Computed values

1. KRb3Ag4Se4 [I4mm]: optPBE-vdW theoretical bandgap energy 0.48 eV
2. Ta4GaSi [I422]: BEEF-vdW theoretical bandgap energy 0.00 eV
3. Cs2Mg2PSb [P4mm]: HSE06 hybrid DFT theoretical bandgap energy 1.60 eV
4. HfZrGe2O8 [Cm], at 20 GPa: HSE06 hybrid DFT theoretical bandgap energy 6.11 eV
5. 3R-tungsten disulphide: DD-r2SCANH theoretical bandgap energy 1.53 eV; vs expt.: optical gap 2.07 eV (3R)
6. In3Ga2AlSb6 [P-4m2]: r2SCAN meta-GGA theoretical bandgap energy 0.30 eV
7. Zr2PdAl3 [R-3m]: DFT-LDA theoretical bandgap energy 0.00 eV
8. ZrNbSiC [P63mc]: HSEsol+SOC theoretical bandgap energy 0.00 eV